Calculated properties

MgBr₂·2H₂O (space group C2/m)
functional: r2SCAN+D3
density: 2.89 g/cm³
formation energy ΔE_cp relative to the most competing phases: -17 meV per atom

scheelite-type SrWO₄
functional: PBE
density: 6.10 g/cm³
formation energy ΔE_cp relative to the most competing phases: -138 meV per atom
E_coh per atom: 6.44 eV per atom
lab value: density = 6.354 g/cm³ (scheelite)

NbTeSCl2 (space group Cm)
functional: r²SCAN
density: 4.12 g/cm³
formation energy ΔE_cp relative to the most competing phases: 85 meV per atom
E_coh per atom: 3.91 eV per atom

Nb₅Au₂Si (space group I4/mcm)
functional: PBE
density: 10.56 g/cm³
formation energy ΔE_cp relative to the most competing phases: 44 meV per atom
E_coh per atom: 5.99 eV per atom
D(E_F): 0.95 per eV per atom

α-Sr₂CrO₄ (space group I4/mmm)
functional: r²SCAN
density: 5.38 g/cm³
formation energy ΔE_cp relative to the most competing phases: -10 meV per atom
E_coh per atom: 5.44 eV per atom
D(E_F): 0.23 per eV per atom

FeF4 (space group Im-3)
functional: PBE
density: 2.73 g/cm³
E_coh per atom: 3.83 eV per atom

K₃MgH₅ (space group I4/mcm)
functional: r2SCAN+rVV10
density: 1.49 g/cm³
formation energy ΔE_cp relative to the most competing phases: 43 meV per atom
E_coh per atom: 2.12 eV per atom

Gadox (Gd₂O₂S)
functional: r²SCAN
density: 7.33 g/cm³
formation energy ΔE_cp relative to the most competing phases: -119 meV per atom
E_coh per atom: 6.76 eV per atom
lab value: density = 7.34 g/cm³

YV₆Sn₄ (space group R3̄m), spin polarisation off
functional: r²SCAN
density: 7.42 g/cm³
E_coh per atom: 4.35 eV per atom
D(E_F): 0.625 per eV per atom

La2ZnAs4 (space group I-4m2)
functional: r²SCAN
density: 6.38 g/cm³
formation energy ΔE_cp relative to the most competing phases: 66 meV per atom
E_coh per atom: 4.05 eV per atom
D(E_F): 0.31 per eV per atom

Ba₂BC₂N₂(CN) (space group Cm)
functional: r²SCAN
density: 3.66 g/cm³
formation energy ΔE_cp relative to the most competing phases: 358 meV per atom
E_coh per atom: 5.74 eV per atom

BiCd₄O(BO₃)₃ (space group Cm)
functional: r²SCAN
density: 6.43 g/cm³
formation energy ΔE_cp relative to the most competing phases: 2 meV per atom
E_coh per atom: 4.84 eV per atom